Calculated properties

Formula	Symmetry	Method	Formation energy [eV/atom]
Pb4SSe2Te	P4/mmm	GGA-PBEsol	-0.5
MnFe2In3	Cmmm	r²SCAN	0.1
Ti6HfAl	P-6m2	MS-PBEl	-0.1
BaCaCdS3	Cmcm	SevenNet-l3i5 (machine-learned potential)	-1.6